Calculations on NH2 adsorbed on bare Pt(111) (coverage 0.94 per nm², intact) with r²SCAN+rVV10 (remark: this method missed its lab check; the program warned about an electronic state) yield an adsorption energy (negative if bound) of -2.69 eV.
With r²SCAN+rVV10, we obtain for a polar Pca2_1 HfO$_{2}$(001) slab between the (111) faces of two silver electrodes shorted together (8 cation planes thick, fcc Ag strained to fit the film, abrupt single-domain model, polarization counted from cubic fluorite, at the interface that the polarization points toward) (remark: not checked against measurements) an areal density of contacts from the film's O to the electrode's Ag of 3.8 per nm², a shortest length of contacts from the film's O to the electrode's Ag of 2.46 Å, a mean length of contacts from the film's O to the electrode's Ag of 2.46 Å, an areal density of contacts from the film's Hf to the electrode's Ag of 22.9 per nm², a shortest length of contacts from the film's Hf to the electrode's Ag of 2.94 Å and a mean length of contacts from the film's Hf to the electrode's Ag of 3.27 Å.
With HSE06 on r²SCAN+rVV10 geometries, we obtain for Be-doped rock-salt MgO (2 Be replacing Mg in 16 formula units) (one quasi-random cell, (111) film at -2% biaxial strain, space group P1) (remark: not checked against measurements) a computed band gap of 6.73 eV.
Calculations on the gas-phase ligand exchange IrF6 + SiH2Cl2 → IrClF5 + SiH2ClF with ωB97M-V//ωB97X-D3(BJ) (remark: not checked against measurements; strong spin-orbit coupling is left out) yield a reaction enthalpy at 298 K of -74.1 kJ/mol, a Gibbs energy of reaction at 100 °C and 1 bar of -81.8 kJ/mol, a Gibbs energy of reaction at 200 °C and 1 bar of -83.8 kJ/mol, a Gibbs energy of reaction at 300 °C and 1 bar of -85.8 kJ/mol and a Gibbs energy of reaction at 400 °C and 1 bar of -87.8 kJ/mol.
With r²SCAN-D4//ωB97X-D3(BJ), we obtain for the gas-phase dissociative ionization e⁻ + MoEt → Mo + C2H5⁺ + 2 e⁻ (remark: not checked against measurements) a thermochemical threshold energy at 0 K of 10.02 eV.
Calculations on gaseous AlMe2(CH2tBu) (name: dimethyl(neopentyl)aluminium) with ωB97X-D3(BJ) yield a shortest Al-C distance (center to ligand) of 1.958 Å, a longest Al-C distance (center to ligand) of 1.963 Å, a smallest C-Al-C angle of 117 degrees and a largest C-Al-C angle of 126 degrees.
With scalar-relativistic PBE0, we obtain for an isolated neutral As–Hg atom pair (lowest electronic state found, relative to the separate atoms) (remark: not checked against measurements) an interaction energy (0.35 Å apart) of 9076.0 eV, an interaction energy (0.4 Å apart) of 6250.8 eV, an interaction energy (0.45 Å apart) of 4417.3 eV, an interaction energy (0.5 Å apart) of 3152.4 eV, an interaction energy (0.6 Å apart) of 1663.4 eV and an interaction energy (0.7 Å apart) of 947.5 eV.
Calculations on Cl on N's site in wurtzite AlN (space group P63mc) (charge +2, no free-carrier scattering, averaged over directions) with HSE06 (partly with r²SCAN force constants) + T-matrix and Boltzmann transport (remark: the same calculation in r2SCAN missed its lab check on dopants that give free carriers; the defect's scattering is probably a little low) yield a lattice thermal conductivity at 300 K (1e17 defects/cm³) of 339 W/(m K), a lattice thermal conductivity at 300 K (1e18 defects/cm³) of 333 W/(m K), a lattice thermal conductivity at 300 K (1e19 defects/cm³) of 287 W/(m K), a lattice thermal conductivity at 300 K (1e20 defects/cm³) of 167 W/(m K) and a lattice thermal conductivity at 300 K (1e21 defects/cm³) of 71.1 W/(m K).
Calculations on MoCl5 adsorbed on a full inhibitor layer of bis(dimethylamino)dimethylsilane (bound by SiMe2(NMe2)2 → SiC4H12N* + C2H6N*; 1.1 per nm²) on bare TiN(100) surface (1.78 nm² cell, gas at 10 Pa) with transition-state theory on rev-vdW-DF2//r²SCAN+rVV10 (remark: not checked against measurements; with estimated vibrations) yield a log10 of the equilibrium fractional coverage by the intact molecule, ignoring reactions (400 °C) of 0.0.
With transition-state theory on PBE0-D3(BJ), we obtain for the gas-phase reaction SbH2(OEt) → SbH2(OH) + C2H4 (remark: not checked against measurements) a log10 of the high-pressure rate constant in s⁻¹ (200 °C) of -13.8, a log10 of the high-pressure rate constant in s⁻¹ (300 °C) of -8.9 and a log10 of the high-pressure rate constant in s⁻¹ (400 °C) of -5.5.
Calculations on the band of the rock of SiH3 bonded to Si (2 modes per cell) at the reacting site before the step SiH3* → SiH* + H2(g) (at two bonded surface atoms (Si-SiH3 and Si-H)) on otherwise H-covered Si(110) (1.3 nm² cell) with DFT (PBEsol) (remark: not checked against measurements) yield an infrared intensity (per cell, field normal to the surface) of 1.4 km/mol.
With PBE0-D3(BJ)//ωB97X-D3(BJ), we obtain for the ionizing collision of an electron with a free CH$_{3}$Cl molecule producing CH$_{2}$Cl + H⁺ + 2e a thermochemical threshold energy at 0 K of 17.68 eV.
Calculations on wurtzite Al0.67Sc0.33N with La on 16.7% of the cation sites ((0001) film at 0% biaxial strain, one quasi-random Al24Sc16La8N48 cell) with DFT (PBEsol) (remark: the same calculation in r2SCAN+rVV10 missed its lab check) yield an optical permittivity perpendicular to c of 6.41 and an optical permittivity along c of 6.58.
Calculations on gaseous MoCl4(NEt2)⁻ (triplet, anion of: tetrachloro(diethylamido)molybdenum) with ωB97M-V//ωB97X-D3(BJ) (remark: the singlet is spin-contaminated, so the true gap is probably about twice this) yield an electronic energy of the singlet relative to the triplet of 0.37 eV.
Calculations on EtCpH adsorbed on bare Cu(111) (coverage 1.14 per nm², intact) with rev-vdW-DF2 (remark: the same calculation in r2SCAN+rVV10 missed its lab check) yield an adsorption energy (negative if bound) of -0.81 eV.
With LAK on r²SCAN geometries, we obtain for an O atom (bonded to 2 In and 1 Ga; 3.41 Å from the defect) at an O vacancy (charge +2; the missing O was bonded to 2 In and 1 Ga; nearest metals In at 2.2 Å, Ga at 2.9 Å, Zn at 3.2 Å, In at 3.4 Å and Ga at 3.8 Å) in amorphous In-Ga-Zn oxide (In:Ga:Zn = 2:1:1) (remark: such values missed their lab check; a learned potential made the glass) a quadrupole coupling C_Q of ¹⁷O of 4.28 MHz.
With a collision-limit estimate on CCSD(T)//PBE0-D3(BJ), we obtain for the gas-phase reaction SeMe(tBu) → SeMe + tBu (remark: not checked against measurements) a log10 of an upper bound on the high-pressure rate constant in s⁻¹ (200 °C) of -8.4, a log10 of an upper bound on the high-pressure rate constant in s⁻¹ (300 °C) of -3.6 and a log10 of an upper bound on the high-pressure rate constant in s⁻¹ (400 °C) of -0.2.
Calculations on the gas-phase dissociation GaEt⁺ → Ga + C2H5⁺ with ωB97M-V//ωB97X-D3(BJ) (remark: not checked against measurements) yield a dissociation energy at 0 K of 3.01 eV.
Calculations on MoCl5 adsorbed on a full inhibitor layer of hexanethiol (bound by HexSH + OH* → C6H13S* + H2O; 4.5 per nm²), less one molecule per cell, on amorphous Al2O3 with 7.2 OH per nm² (1.11 nm² cell) with transition-state theory on r²SCAN+rVV10 (remark: not checked against measurements; one patch of a glass that a learned potential made; the slab has a lower form; with estimated vibrations) yield a Arrhenius activation energy of molecular desorption (400 °C) of 0.75 eV, a log10 of the prefactor of molecular desorption in s⁻¹ (400 °C) of 16.5, a log10 of the rate constant of molecular desorption in s⁻¹ (250 °C) of 9.3, a log10 of the rate constant of molecular desorption in s⁻¹ (400 °C) of 10.9 and a log10 of the rate constant of molecular desorption in s⁻¹ (550 °C) of 11.9.
Calculations on the gas-phase dissociative electron attachment e⁻ + HfF2(NMe2)2 → HfF2(NMe2)⁻ + NMe2 with r²SCAN-D4//ωB97X-D3(BJ) (remark: not checked against measurements) yield a thermochemical threshold energy at 0 K of 3.22 eV.
Calculations on Mo replacing B in cubic BAs (charge +1, 2 unpaired electrons, no free-carrier scattering, 1e20 defects/cm³) with PBEsol (partly with r²SCAN force constants) + T-matrix and Boltzmann transport (remark: the same calculation in r2SCAN missed its lab check on dopants that give free carriers; leaves out scattering by the defect's spin or reorientation; from a small supercell, whose images affect the defect strongly) yield a lattice thermal conductivity at 200 K of 141 W/(m K), a lattice thermal conductivity at 400 K of 96.9 W/(m K) and a lattice thermal conductivity at 600 K of 78.8 W/(m K).
With ωB97M-V//r²SCAN+rVV10, we obtain for the ligand transfer F* + Sn(acac)2 → acac* + SnF(acac), which hands acac to a top La atom (originally bonded to 9 F) on LaF$_{3}$(0001) (1.33 nm² cell) (remark: not checked against measurements; the ligand ends on another atom) a reaction energy (from the separated reactants to the separated products) of -0.28 eV and a desorption energy of the gaseous product of 0.91 eV.
With DFT-LDA, we obtain for layered hexagonal (held flat) GaN with Sc on 41.7% of the cation sites, with the dopants filling adjacent basal planes in turn (stress-free, Ga28Sc20N48 cell) a lattice constant a of 3.497 Å and a lattice constant c of 4.361 Å.
With harmonic transition-state theory on optB88-vdW//rev-vdW-DF2, we obtain for the reaction TaI* + H* → Ta* + HI* on Si-terminated TaSi2(10-12) (remark: the same calculation in rev-vdW-DF2 missed its lab check on barriers) a log10 of the forward rate constant in s⁻¹ (200 °C, per site at unit coverages) of -15.1, a log10 of the forward rate constant in s⁻¹ (300 °C, per site at unit coverages) of -10.1, a log10 of the forward rate constant in s⁻¹ (400 °C, per site at unit coverages) of -6.6 and a log10 of the backward rate constant in s⁻¹ (300 °C, per site at unit coverages) of 11.9.